Calculated properties

When the Ca-F pair (Ca(Y)–F(O)) in cubic yttrium oxide (space group Ia-3) (charge -1, spin 1/2, on the Y site with 6 O at a mean 2.28 Å, about C1 symmetry, nucleus: F with 1 Ca at 2.30 Å and 3 Y at 2.34 to 2.42 Å, part of the defect, 2.34 Å from the atom with the most spin) is calculated with r²SCAN on HSE06 geometries, the atomic spin population (Voronoi partitioning) is 0.088 electrons.
When a freestanding (11-20) thin film (t = 1.23 nm) of Cu2Al3 (space group P-3m1) (6 atomic layers thick, [0001] transport direction, T = 300 K) is calculated with RPBE on rescaled r²SCAN geometries (remark: not checked against measurements), the width-normalised ballistic conductance for a chemical potential shift of -0.2 eV is 8.45 G₀/nm, the width-normalised ballistic conductance for a chemical potential shift of -0.1 eV is 8.25 G₀/nm, the width-normalised ballistic conductance for a chemical potential shift of +0.1 eV is 8.62 G₀/nm and the width-normalised ballistic conductance for a chemical potential shift of +0.2 eV is 8.76 G₀/nm.